DFT results

Calculations on orthorhombic BaNi₂Si (Pmmn) with HSE (remark: without LO-TO splitting) yield a highest phonon wavenumber at q = 0 (without LO–TO splitting) of 368 1/cm.
With r²SCAN, we obtain for tetragonal Sr₄BaS₅ (I4/mmm) (remark: without LO-TO splitting) a highest phonon wavenumber at q = 0 (without LO–TO splitting) of 267 1/cm.